Computed values

With PBEsol0, we obtain for ordered NaSn0.5Ge0.5Cl3 (space group R3, no. 146) (-1.5% uniaxial strain along [1-100], other dimensions held) a calculated VBM–CBM gap of 5.2 eV.

With HSE, we obtain for Ti3CoIr2Al6 (space group Cmmm) (at 20 GPa) (remark: without LO-TO splitting) a top zone-centre optical mode of 437 cm^-1.

With HSE, we obtain for LaPdGaSn (space group R3m, no. 160) (remark: doubtful: it includes the strain energy of another functional's geometry) a formation enthalpy of -0.9 eV/atom.

Experiment gives unstrained Li3Sb (β, Fm-3m) a band gap of 1.25 eV. With HSE, we obtain for cubic trilithium antimonide (+3% biaxial strain in the (001) plane, other dimensions held) a calculated VBM–CBM gap of 1.1 eV.

Calculations on RbLaIn2I6 (space group R3, no. 146) with GGA-PBEsol (remark: doubtful) yield a CBM effective mass of 5.53 m₀.

With PET-OMAD-S (machine-learned potential), we obtain for TiCuSiP (space group P4/nmm, no. 129) a formation enthalpy of -0.7 eV/atom.

Calculations on Zr2WIn (space group P4/mmm, no. 123) with PET-OMat-S (machine-learned potential) yield a V/N of 21 A^3/atom.

With r²SCAN, we obtain for CdBiO2Cl (space group P21/m) a lowest optical-branch frequency at the BZ center (negative for an imaginary mode) of 67.67 cm^-1, a mean clamped-ion dielectric constant of 4.382 and a direction-averaged n(0) of 2.093.